Computed values

Pt on Si's site in 3C-SiC (F-43m) (in its lowest form at each charge) was studied in HSE06 (remark: the spin is unsure; not checked against measurements), where its ε(0/-1) − E<sub>VBM</sub> at ΔV/V = -1.5% (hydrostatic) equals 1.779 eV, its ε(0/-1) − E<sub>VBM</sub> at ΔV/V = +1.5% (hydrostatic) equals 1.740 eV, its E<sub>v</sub>-referenced 0/-1 charge-state transition energy at -2% biaxial strain in the (001) plane, most favourable orientation equals 1.782 eV, its E<sub>v</sub>-referenced 0/-1 charge-state transition energy at +2% biaxial strain in the (001) plane, most favourable orientation equals 1.716 eV, its CTL (0/-1) from the valence band edge at -1% strain, [110] uniaxial loading, most favourable orientation equals 1.728 eV and its CTL (0/-1) from the valence band edge at +1% strain, [110] uniaxial loading, most favourable orientation equals 1.749 eV.